Task: estimate the B2GP-PLYP-D3(BJ)//ωB97X-D3(BJ) result for the gas-phase dissociation AlH(OiPr) → AlH + OiPr (remark: not checked against measurements).
Answer: bond dissociation energy (BDE) at 0 K 3.58 eV

Task: estimate the r2SCAN-D4//ωB97X-D3(BJ) result for the gas-phase dissociation AlBr3(thf) → AlBr2(thf) + Br (thf: tetrahydrofuran) (remark: not checked against measurements).
Answer: bond dissociation energy (BDE) at 0 K 4.50 eV

Task: estimate the ωB97M-V//ωB97X-D3(BJ) result for the reaction MoCl2(CO)3(g) → MoCl2(CO)2(g) + CO(g) (remark: not checked against measurements; a ground state's spin is unsure).
Answer: bond dissociation energy (BDE) at 0 K 0.77 eV

Task: estimate the r2SCAN-D4//ωB97X-D3(BJ) result for the RuO + Br channel of gas-phase RuOBr dissociation (remark: not checked against measurements; a ground state's spin is unsure).
Answer: bond dissociation energy (BDE) at 0 K 3.22 eV

Task: estimate the r2SCAN-D4//ωB97X-D3(BJ) result for the gas-phase dissociation Ru(chd)(CO) → Ru(CO) + chd (chd: 1,3-cyclohexadiene) (remark: not checked against measurements).
Answer: bond dissociation energy (BDE) at 0 K 2.72 eV

Task: estimate the CCSD(T)//ωB97X-D3(BJ) result for the gas-phase dissociation NMe → N + CH3 (remark: not checked against measurements).
Answer: bond dissociation energy (BDE) at 0 K 3.00 eV

Q: What does CCSD(T)//ωB97X-D3(BJ) give for the gas-phase dissociation P(NMe2) → P + NMe2 (remark: not checked against measurements; spin-contaminated)?
A: The bond dissociation energy (BDE) at 0 K is 2.77 eV.

Task: estimate the PBE0-D3(BJ)//ωB97X-D3(BJ) result for the gas-phase dissociation GeMe3(NH2) → GeMe2(NH2) + CH3 (remark: not checked against measurements).
Answer: bond dissociation energy (BDE) at 0 K 3.22 eV

Q: What does r2SCAN-D4//ωB97X-D3(BJ) give for the gas-phase dissociation AlMe3(OH2) → AlMe3 + H2O (remark: not checked against measurements)?
A: The bond dissociation energy (BDE) at 0 K is 0.69 eV.

Task: estimate the B2GP-PLYP-D3(BJ)//ωB97X-D3(BJ) result for the gas-phase dissociation TaMeCl4 → TaMeCl3 + Cl (remark: not checked against measurements).
Answer: bond dissociation energy (BDE) at 0 K 3.94 eV

Q: What does B2GP-PLYP-D3(BJ)//ωB97X-D3(BJ) give for the gas-phase dissociation LaCp2 → LaCp + Cp (remark: not checked against measurements; a ground state's spin is unsure)?
A: The bond dissociation energy (BDE) at 0 K is 4.43 eV.

Q: What does r2SCAN-D4//ωB97X-D3(BJ) give for the gas-phase dissociation AlCl(NiPr2) → Al(NiPr2) + Cl (remark: not checked against measurements)?
A: The bond dissociation energy (BDE) at 0 K is 3.61 eV.